DyCd3 (#139), +2.4% axial strain in the [110] direction | PBEsol | volume: 22 Å³ per atom
GeP2O6F2 (#147) | r²SCAN+D3(BJ) | volume: 12 Å³ per atom
Sn2NaYS4 (#10) | HSE06 | formation energy: -1.1 eV per atom
NdSCl (P4/nmm) | revM06 | largest spin moment on one atom: 3.198 μB
BaCaMnCoO5 (I4/mmm), +2% uniaxial strain along [001] | optPBE-vdW | density of states within about 0.4 eV of the Fermi level: 0.492 states/eV per atom | spin polarisation near the Fermi level: -33.83 % | largest spin moment on one atom: 3.032 μB
Zn5MgS4Se2 (#156) | G0W0+BSE | refractive index at 589 nm with excitons: 2.439
CdCr2TiO6 (R3) | HSE06 | formation energy: -2.3 eV per atom
C2H6N4Se2 (#14), (001) biaxial strain, ε = +1% | r2SCAN | electron effective mass: 3.18 electron masses
Pt4S (#114) | PBEsol | density of states within about 0.4 eV of the Fermi level: 0.620 states/eV per atom | highest zone-centre vibration of the computed cell: 314.3 cm⁻¹
ZnHg5S4Te2 (#156) | PET-MAD-S 1.6+D3(BJ) (machine-learned potential) | volume: 27 Å³ per atom
Al7N3Sb2As2 (#1) | r2SCAN | hole mass (harmonic mean over directions): 0.932 m_e | median energy of the optical transitions: 4.326 eV
Ga2In2PSb3 (#156), (0001) biaxial strain, ε = -1.6% | optPBE-vdW | energy relative to the unstrained cell: 4.566 meV/atom | mean in-plane stress, positive in tension: -1.439 GPa
MoP2 (C2/m) | HSE06 | density of states within about 0.2 eV of the Fermi level: 0.125 states/eV per atom
Nb2Ta2GeP7 (#1) | r2SCAN | volume: 16 Å³ per atom
SnAlFe (#107) | PBEsol | calculated band gap: 0.0 eV
ZnPtVLi (#216) | HSE12+SOC | calculated smallest direct gap: 0.827 eV